Simulation summary

Formula & Space group & System & Method & Remark & Result & observed \\
\hline
hexagonal YAlSn & P$\bar{6}$m2 & - & vdW-DF3-opt1 & without LO-TO splitting & highest optical phonon frequency at Γ 328 1/cm & - \\
orthorhombic V$_{6}$Al$_{2}$C & Immm & - & DFT-r2SCAN & - & DOS near E$_{F}$ (about ±0.2 eV) 0.578 states/eV per atom; Hill-averaged shear modulus G$_{H}$ 85.23 GPa; isotropic Young's modulus in the Voigt–Reuss–Hill (VRH) scheme 223.0 GPa; VRH Poisson's ratio 0.308; longitudinal wave velocity of the polycrystalline aggregate 7.609 km/s; aggregate shear-wave velocity V$_{S}$ 4.004 km/s & - \\
cubic CuAg$_{3}$Br$_{4}$ & P$\bar{4}$3m & - & DFT-r2SCAN & - & enthalpy of formation -0.49 eV per atom & - \\
trigonal Ti$_{3}$NbGa$_{2}$N$_{2}$ & P3m1 & - & rev-vdW-DF2 & doubtful: it includes the strain energy of another functional's geometry & enthalpy of formation -1.21 eV per atom & - \\
orthorhombic Cu$_{2}$ZnSiSe$_{2}$Te$_{2}$ & Fmm2 & - & PET-OMAD-S (machine-learned potential) & - & lowest optical phonon frequency at Γ (imaginary shown as negative) 54.55 1/cm; orientation-averaged phonon thermal conductivity at 300 K 5.114 W m-1 K-1; Tr(κ$_{L}$)/3 at 300 K with zero isotopic mass variance 5.209 W m-1 K-1 & - \\
triclinic Cd$_{2}$HgSSe$_{2}$ & P1 & - & Stillinger-Weber (force field) & - & B$_{0}$ 56 GPa & - \\
BiZn4CsAs2 & #123 & +2% [001] uniaxial strain & revTPSS & - & calculated E$_{g}$ 0.00 eV & - \\
LiIrBi2O6 & R3 & - & r²SCAN+rVV10 & - & volume per atom 12.3 Å3/atom & - \\
rhombohedral KHBr$_{2}$ & R$\bar{3}$m & - & vdW-DF2 & doubtful: it relaxed to a cell whose proportions differ from the given one's by over 8% & enthalpy of formation -1.25 eV per atom & - \\
monoclinic Ta$_{2}$CrMnCo$_{2}$ & C2/m & - & SevenNet-0 (machine-learned potential) & - & enthalpy of formation -0.22 eV per atom & - \\
orthorhombic La$_{3}$Al$_{2}$ & Immm & in the La$_{3}$In$_{2}$ lattice & PET-OMat-S (machine-learned potential) & without LO-TO splitting & highest optical phonon frequency at Γ 237 1/cm & - \\
zinc-blende carborundum & - & shear strain of +0.75% between the [110] and [001] directions & DFT-PBEsol & - & calculated smallest direct gap 4.410 eV & unstrained SiC (cubic, F-43m): smallest direct gap = 6.0 eV (300 K) \\
MnCoNiMg & F-43m & - & DFT-PBEsol & - & B$_{0}$ 150 GPa & - \\
trigonal In$_{3}$Ga$_{2}$AlSb$_{6}$ & P3m1 & - & DFT-PBEsol & without LO-TO splitting & highest optical phonon frequency at Γ 305 1/cm & - \\
tetragonal ordered InAs$_{0.25}$Sb$_{0.75}$ & I$\bar{4}$2m & - & DFT (LDA) & - & enthalpy of formation -0.13 eV per atom & - \\
AgGa3As2Te2 & P-4m2 & - & DFT-HSE06 & without LO-TO splitting & highest optical phonon frequency at Γ 262 1/cm & - \\